Calculated properties

When Sr2Au3Al4Sb (P-4m2) is calculated with r²SCAN, the bare intraband plasma frequency ħω_p is 4.26 eV, the lowest principal unscreened plasma frequency is 2.50 eV, the lowest plasmon frequency is 12.62 eV, the plasmonic quality factor −ε_1/ε_2 at 633 nm is 0.18, the solar absorptance of an opaque sample is 37 % and the visible transmittance T_vis at a film thickness of 10 nm is 28 %. We ran r²SCAN+rVV10 on C10H18N2O7 (Pc) and found that its cell volume per atom is 7.6 A^3/atom. When Mn2Pt5Ga (Pbam) is calculated with r²SCAN, the size of the spin moment per manganese atom with spin-orbit interaction included is 4.08 μ_B. We ran r²SCAN on tetragonal AlGa4Pt3Sr2 (P-4m2, no. 115) and found that its theoretical density is 8.89 g/cm³.